Simulation summary

Compound	Space group	Case	Functional	Remark	ΔE_sub [eV]
rhombohedral ordered NiGe0.25Si0.75	R3	As_Ge center, 1 of 4 replaced	PBEsol	-	0.60
kesterite Cu2ZnSnS4	-	Sb_Sn center, 1 of 4 replaced	PET-MAD-S 1.6 (machine-learned potential)	-	1.36
tetragonal Co3NiSi8	I4/mmm	Cu_Ni center, 1 of 4 replaced	SevenNet-0 (machine-learned potential)	-	1.33
trigonal Ge2As2Te5	P-3m1	Al_Ge center, 1 of 8 replaced	RPBE	doubtful: it includes the strain energy of another functional's geometry	-0.24
orthorhombic ordered TaSi0.5Ge0.5	Imm2	Sb_Si center, 1 of 8 replaced	MACE-MPA-0 (machine-learned potential)	doubtful: it relaxed to a cell whose proportions differ from the given one's by over 8%	1.54
trigonal Ag2GaAlO4	P-3m1	Sc_Al center, 1 of 4 replaced	PBE	-	-0.95
B20 NiSi	P213	Pt substituting for Ni, 1 in 16	PBEsol	-	0.42
WSeTe	-	Sb_W center in a sheet, 1 of 12 replaced	r²SCAN+D3(BJ)-ATM	doubtful: it includes the strain energy of another functional's geometry	3.49
rock-salt LiCl	-	S_Cl center, 1 of 27 replaced	PBEsol	-	3.45
Ba4Nb2O9	P63/m	Pb substituting for Ba (site 3 of 3), 1 in 8	MACE-MPA-0 (machine-learned potential)	-	3.42
rhombohedral BiAlO3	R3c	Cd_Al center, 1 of 8 replaced	PBE	doubtful: it includes the strain energy of another functional's geometry	7.09
trigonal HfTaNbC3	P3m1	Na_Hf center, 1 of 4 replaced	PET-OMAD-S (machine-learned potential)	-	5.33
monoclinic MnSe	C2/m	Cl_Se center, +2% biaxial strain in the (11-20) plane, 1/18 doping	PBEsol	-	0.10
tetragonal ordered Ge0.2Si0.8C	I-4	Sb_Ge center, 1 of 4 replaced	PBE+D3(BJ)	doubtful: it includes the strain energy of another functional's geometry	3.11
monoclinic ordered ZnS0.6Se0.4	Cm	I_S center (site 2 of 3), 1 of 9 replaced	SevenNet-0 (machine-learned potential)	-	0.84
CaF2-type CoSi2	-	Zn_Si center, 1 of 16 replaced	PBEsol	-	1.38
ε-GaTe	-	P_Te center (site 1 of 2), 1 of 16 replaced	r²SCAN+D3(BJ)	doubtful	0.81
diamond cubic Si	Fd-3m	B_Si center, 1 of 32 replaced	PBEsol	-	0.59
monoclinic HfTiNbN3	C2	As_N center (site 2 of 3), 1 of 15 replaced	PET-MAD-S 1.6 (machine-learned potential)	-	4.45
C16 Zr2Ni	I4/mcm	Ta substituting for Zr, 1 in 16	LDA	doubtful: it includes the strain energy of another functional's geometry	0.36
GeSi9	Cm	In substituting for Si (site 3 of 9), 1 in 27	SevenNet-0 (machine-learned potential)	-	0.56
triclinic ordered Sb2S2.5Se0.5	P1	Ti_Sb center (site 2 of 4), 1 of 12 replaced	SevenNet-0+D3(BJ) (machine-learned potential)	-	-3.03
NaLiNb2O6	R3	H substituting for O (4-fold site), 1 in 24	SevenNet-0+D3(BJ) (machine-learned potential)	-	3.54
triclinic Ba2SrSi6	P-1	Rb_Ba center, 1 of 8 replaced	PET-MAD-S 1.6 (machine-learned potential)	-	1.32
LiNbO3-type MgSiO3	-	F_O center, 1 of 24 replaced	r2SCAN	doubtful	2.95
Zr2CS MAX phase	-	N_C center, 1 of 8 replaced	PBE	-	-1.10
C15 ScAl2	-	Mg_Sc center, 1 of 8 replaced	LDA	doubtful: it includes the strain energy of another functional's geometry	1.38
trigonal CaZnO2	P3m1	Y_Ca center (site 1 of 3), 1 of 12 replaced	vdW-DF-C09	doubtful: it includes the strain energy of another functional's geometry	-1.02
hexagonal WSSe	P-6m2	Bi_W center (next to 6 S), 1 of 8 replaced	MACE-MPA-0+D3(BJ) (machine-learned potential)	-	4.78
hexagonal TiMoS4	P-6m2	Bi_Mo center, 1 of 4 replaced	optB88-vdW	doubtful: it includes the strain energy of another functional's geometry	5.31
trigonal Hf2ZrS5Se	P3m1	Cl_Se center, 1 of 4 replaced	LDA	doubtful: it includes the strain energy of another functional's geometry	-0.97
monoclinic Hf2Ti4C3N3	C2	S_N center (site 2 of 3), 1 of 9 replaced	PBE	-	1.86